DFT results

Crystal & Case & Functional & q$_{Hirshfeld}$(Al) [e] & Lowest Hirshfeld charge on a single methyl ligand [e] & Most positive sum of stockholder (Hirshfeld) atomic charges over one methyl ligand [e] & Hirshfeld charge on the hexafluoroacetylacetonato ligand [e] & Hirshfeld spin population ρ$_{spin}$(Al) & Lowest Hirshfeld ligand spin population ρ$_{s}$(CH3) \\
\hline
gaseous AlMe2(hfac)⁺ & doublet, cation of: (hexafluoroacetylacetonato)dimethylaluminium & ωB97X-D3(BJ) & 0.64 & -0.01 & 0.27 & 0.10 & 0.12 & 0.14 \\